Task: estimate the PET-OMAD-S (machine-learned potential) result for Si2CGe in R3m.
Answer: energy of formation 0.30 eV/atom